Computed values

[PBEsol ΔSCF on r²SCAN+rVV10 geometries] hydroxyl-covered monoclinic HfO2(-111) with OH densities of 2.3 nm⁻² (terminal) and 2.3 nm⁻² (bridging), surface Hf atom (bonded to 6 O, and to Br of the adsorbate; 1.5 Å below the adsorbate-free surface's top heavy atom) beside the adsorbed product of the step O-HfBr3* + H2O → O-HfBr2(OH)* + HBr (earlier: HfBr4 binds at O-H and loses Br as HBr), surface coverage 0.76 nm⁻² (remark: its lab check passed, but had no case like this; the product may have lower forms; less sure for a transition metal in a compound): binding energy offset of the hafnium 4f7/2 photoemission peak from the substrate's own peak = 0.47 eV